Simulation summary

When electron transport in Y<sub>5</sub>ScN<sub>6</sub> (space group C2/m) is calculated with r²SCAN + SOC (remark: The undoped crystal's own electrons and holes change the coefficient by 10 μV/K or more up to 10¹⁸ per cm³ at 600 K and up to 10¹⁹ at 900 K, and the second set's often at heavier doping and lower temperature too. Those values hang on the gap, and on giving electrons and holes the same relaxation time. r2SCAN usually makes a gap too narrow. HSE06 gives these bands a gap of 1.05 eV), the S at carrier concentration 1e+18 cm⁻³ and T = 600 K is -470 μV/K, the S at carrier concentration 1e+19 cm⁻³ and T = 600 K is -334 μV/K, the S at carrier concentration 1e+20 cm⁻³ and T = 600 K is -154 μV/K and the S at carrier concentration 1e+21 cm⁻³ and T = 600 K is -43 μV/K.
We ran r²SCAN+rVV10 on Hg<sub>3</sub>BeSe<sub>4</sub> (space group I-42m) and found that its ΔE<sub>f</sub> is -0.39 eV/atom.
We ran r2SCAN meta-GGA on CaCuO2 (space group Cmcm) and found that its distance between the nearest copper and oxygen atoms is 1.90 Å and its distance between the nearest calcium and oxygen atoms is 2.29 Å.
When electron transport in YAgSn<sub>2</sub>Se<sub>4</sub> (space group P2/m) is calculated with HSE06 + SOC, the S at carrier concentration 1e+18 cm⁻³ and T = 900 K is -448 μV/K, the S at carrier concentration 1e+19 cm⁻³ and T = 900 K is -475 μV/K, the S at carrier concentration 1e+20 cm⁻³ and T = 900 K is -292 μV/K and the S at carrier concentration 1e+21 cm⁻³ and T = 900 K is -136 μV/K.
When BaCu<sub>2</sub>O<sub>2</sub> (space group I4<sub>1</sub>/amd) is calculated with r2SCAN meta-GGA, the maximum phonon frequency is 638 cm-1, the highest zone-centre LO frequency is 638 cm-1, the phonon band centre is 241 cm-1, the Debye temperature from the mean phonon frequency is 463 K, the largest gap in the phonon spectrum is 185 cm-1 and the ZPE is 44.9 meV atom⁻¹.
When Ni<sub>2</sub>Mo<sub>3</sub>O<sub>8</sub> (space group P6<sub>3</sub>mc) is calculated with r²SCAN+U and HSE06, the effective e<sub>33</sub> along the optimum direction is 0.54 C m⁻², the maximum longitudinal piezoelectric coefficient d<sub>33</sub>* is 7.4 pC/N, the maximum shear piezoelectric coefficient d is 18.7 pC/N, the absolute value of the hydrostatic piezoelectric modulus d<sub>h</sub> is 1.0 pC/N, the maximum g<sub>33</sub> over all directions is 70.5 mV m/N and the square of the maximum thickness-mode electromechanical coupling factor is 1.2 %.
When MnPS3 (space group R-3) is calculated with PBEsol+U, the highest longitudinal-optic (LO) polar mode frequency is 588 cm-1.
When KNb<sub>3</sub>O<sub>8</sub> (space group Cmcm) (at 600 K) is calculated with r2SCAN meta-GGA, the phonon thermal conductivity (κ<sub>ph</sub>) is 1.7 W/mK, the lattice thermal conductivity κ<sub>pure</sub> of isotopically pure material is 1.7 W/mK, the phonon thermal conductivity for a grain size of 100 nm is 1.6 W/mK, the phonon thermal diffusivity is 0.69 mm²/s, the isochoric heat capacity per unit volume is 2.52 MJ/(m³ K) and the heat-capacity-weighted relative anharmonic linewidth (% of phonon frequency) is 6.5.
When electrons in Ag2ZnSiS4 (space group Pmn21) is calculated with HSE06 + SOC, the S at carrier concentration 1e+18 cm⁻³ and T = 600 K is -399 μV/K, the S at carrier concentration 1e+19 cm⁻³ and T = 600 K is -209 μV/K and the S at carrier concentration 1e+20 cm⁻³ and T = 600 K is -69 μV/K.
When BeTe (space group R-3m) (at 600 K) is calculated with r²SCAN+rVV10, the median phonon mean free path for heat conduction is 30 nm, the median v<sub>g</sub> (heat carriers) is 2.4 km/s and the median phonon scattering time for heat-carrying modes is 12 ps.
When hole-type charge carriers in ordered GaAs<sub>0.75</sub>P<sub>0.25</sub> (space group P-43m) is calculated with HSE06 + SOC, the S at carrier concentration 1e+18 cm⁻³ and T = 300 K is 439 μV/K, the S at carrier concentration 1e+19 cm⁻³ and T = 300 K is 248 μV/K, the S at carrier concentration 1e+20 cm⁻³ and T = 300 K is 101 μV/K and the S at carrier concentration 1e+21 cm⁻³ and T = 300 K is 39 μV/K.
We ran r2SCAN meta-GGA on the Ba 3d photoelectron line of BaNb<sub>4</sub>O<sub>6</sub> (space group P4/mmm) (reference: barium, in space group 229) and found that its BE relative to E<sub>F</sub> is 780.58 eV, its binding energy shift ΔE<sub>B</sub> is 0.08 eV, its initial-state component of the XPS chemical shift is -1.32 eV and its screening contribution to the core-level shift is 1.40 eV.
We ran r2SCAN meta-GGA on Hf<sub>2</sub>N<sub>2</sub>Se (space group P6<sub>3</sub>/mmc) and found that its highest longitudinal-optic (LO) polar mode frequency is 665 cm-1.
We ran r2SCAN meta-GGA on Rb<sub>2</sub>GeSi<sub>3</sub>O<sub>9</sub> (space group P6<sub>3</sub>/m) and found that its one-dimensional rms displacement of Rb atoms at 298 K is 0.107 Å, its one-dimensional rms displacement of Ge atoms at 298 K is 0.061 Å, its one-dimensional rms displacement of Si atoms at 298 K is 0.063 Å and its one-dimensional rms displacement of O atoms at 298 K is 0.089 Å.
When FeAlF6 (space group R-3) is calculated with r²SCAN+U, the rms thermal displacement of Fe atoms parallel to c at 298 K is 0.066 Å, the Fe RMS displacement ⊥ c at 298 K is 0.069 Å, the rms thermal displacement of Al atoms parallel to c at 298 K is 0.067 Å, the Al RMS displacement ⊥ c at 298 K is 0.070 Å, the rms thermal displacement of F atoms parallel to c at 298 K is 0.098 Å and the F RMS displacement ⊥ c at 298 K is 0.096 Å.
When Cu<sub>3</sub>PSe<sub>3</sub>S (space group Cm) is calculated with r2SCAN meta-GGA, the maximum thickness-shear electromechanical coupling coefficient k² is 0.2 %, the max. e31,f (clamped film) is 0.10 C m⁻² and the highest piezoelectric harvester figure of merit is 0.1 GPa.
When ScSbSe<sub>3</sub> (space group P2<sub>1</sub>/m) is calculated with r²SCAN+rVV10, the phonon free energy at 50 K is 25 meV atom⁻¹, the phonon free energy at 100 K is 20 meV atom⁻¹, the phonon free energy at 200 K is -2 meV atom⁻¹, the phonon free energy at 298 K is -36 meV atom⁻¹, the phonon free energy at 600 K is -184 meV atom⁻¹ and the phonon free energy at 1000 K is -440 meV atom⁻¹.
When ordered Ba<sub>1.5</sub>Sr<sub>0.5</sub>NF (space group Cm) is calculated with r2SCAN meta-GGA, the ΔE<sub>f</sub> is -1.99 eV/atom.
We ran r2SCAN meta-GGA on Sc<sub>3</sub>As<sub>2</sub>S (space group Immm) and found that its phonon free energy at 50 K is 37 meV atom⁻¹, its phonon free energy at 100 K is 35 meV atom⁻¹, its phonon free energy at 200 K is 20 meV atom⁻¹, its phonon free energy at 298 K is -4 meV atom⁻¹, its phonon free energy at 600 K is -122 meV atom⁻¹ and its phonon free energy at 1000 K is -337 meV atom⁻¹.
We ran r2SCAN meta-GGA on ordered CuAlTe<sub>0.5</sub>S<sub>1.5</sub> (space group C2) and found that its powder d<sub>eff</sub> is 7.67 pm/V, its maximum SHG coefficient d for parallel pump and harmonic polarizations is 13.0 pm/V and its Miller's ratio is 0.040 pm/V.
When Cu2CdSiSe4 (space group I-42m) (at 300 K) is calculated with r2SCAN meta-GGA, the median phonon mean free path for heat conduction is 130 nm, the median v<sub>g</sub> (heat carriers) is 2.2 km/s and the median phonon scattering time for heat-carrying modes is 49 ps.
When Ba<sub>3</sub>Si<sub>2</sub>P<sub>4</sub> (space group C2/c) (at 300 K) is calculated with r²SCAN+rVV10, the lattice contribution to the thermal conductivity parallel to a is 1.4 W/mK, the lattice thermal conductivity κ<sub>l</sub> in the b direction is 1.1 W/mK and the lattice thermal conductivity along [001] is 1.3 W/mK.
We ran r2SCAN meta-GGA on perovskite LaRhO<sub>3</sub> and found that its average on-site force constant of La is 181 N/m, its average on-site force constant of Rh is 409 N/m and its average on-site force constant of O is 175 N/m.
When K<sub>2</sub>CuNbSe<sub>4</sub> (space group Fddd) (at 300 K) is calculated with r²SCAN+rVV10, the phonon frequency below which 50% of the heat is carried for a grain size of 100 nm is 39 cm-1 and the phonon frequency below which 90% of the heat is carried for a grain size of 100 nm is 119 cm-1.
We ran r²SCAN+U on MgMnB2O5 (space group P-1) and found that its mean atomic volume is 9.9 A^3/atom.
We ran r²SCAN + SOC on electron transport in Ba<sub>4</sub>B<sub>2</sub>ON<sub>4</sub> (space group Cmce) and found that its S at carrier concentration 1e+18 cm⁻³ and T = 300 K is -637 μV/K, its S at carrier concentration 1e+19 cm⁻³ and T = 300 K is -439 μV/K, its S at carrier concentration 1e+20 cm⁻³ and T = 300 K is -244 μV/K and its S at carrier concentration 1e+21 cm⁻³ and T = 300 K is -59 μV/K.
When electron transport in Ba<sub>2</sub>P<sub>7</sub>Cl (space group P2<sub>1</sub>/m) is calculated with r²SCAN + SOC, the S at carrier concentration 1e+18 cm⁻³ and T = 300 K is -499 μV/K, the S at carrier concentration 1e+19 cm⁻³ and T = 300 K is -303 μV/K, the S at carrier concentration 1e+20 cm⁻³ and T = 300 K is -129 μV/K and the S at carrier concentration 1e+21 cm⁻³ and T = 300 K is -44 μV/K.
We ran r²SCAN + SOC on Ge<sub>3</sub>TeSe<sub>2</sub> (space group P2<sub>1</sub>/m) (remark: The undoped crystal's own electrons and holes change the coefficient by 10 μV/K or more up to 10¹⁸ per cm³ at 300 K, up to 10¹⁹ at 600 K and up to 10²⁰ at 900 K, and the second set's often at heavier doping and lower temperature too. Those values, of which some even have their sign reversed, hang on the gap, and on giving electrons and holes the same relaxation time. r2SCAN usually makes a gap too narrow. HSE06 gives these bands a gap of 0.42 eV) and found that its undoped Seebeck coefficient along the third-best conducting direction at 300 K is -521 μV/K, its undoped Seebeck coefficient along the third-best conducting direction at 600 K is -343 μV/K and its undoped Seebeck coefficient along the third-best conducting direction at 900 K is -328 μV/K.
When electron transport in zircon-type ZrSiO<sub>4</sub> is calculated with PBEsol on HSE06 bands, the a-axis conductivity mass at 300 K is 2.3 m₀ and the transport effective mass in the c direction at 300 K is 11 m₀.
When electron transport in AgAuTe (space group C2/m) is calculated with r²SCAN + SOC (remark: The undoped crystal's own electrons and holes change the coefficient by 10 μV/K or more up to 10²⁰ per cm³ at 300 K, up to 10²⁰ at 600 K and up to 10²¹ at 900 K, and the second set's often at heavier doping and lower temperature too. Those values, of which some even have their sign reversed, hang on the overlap, and on giving electrons and holes the same relaxation time. r2SCAN can close a real gap. HSE06 gives these bands no gap), the S at carrier concentration 1e+18 cm⁻³ and T = 300 K is 8 μV/K, the S at carrier concentration 1e+19 cm⁻³ and T = 300 K is 8 μV/K, the S at carrier concentration 1e+20 cm⁻³ and T = 300 K is 7 μV/K and the S at carrier concentration 1e+21 cm⁻³ and T = 300 K is -7 μV/K.
We ran HSE06 + SOC on hole-type charge carriers in Ba<sub>2</sub>MgAsP (space group Cmc2<sub>1</sub>) and found that its S at carrier concentration 1e+18 cm⁻³ and T = 300 K is 450 μV/K, its S at carrier concentration 1e+19 cm⁻³ and T = 300 K is 258 μV/K, its S at carrier concentration 1e+20 cm⁻³ and T = 300 K is 109 μV/K and its S at carrier concentration 1e+21 cm⁻³ and T = 300 K is 31 μV/K.
We ran r²SCAN+rVV10 on ScSiSe<sub>3</sub> (space group R-3) (at 300 K) and found that its median phonon mean free path for heat conduction is 77 nm, its median v<sub>g</sub> (heat carriers) is 2.6 km/s and its median phonon scattering time for heat-carrying modes is 23 ps.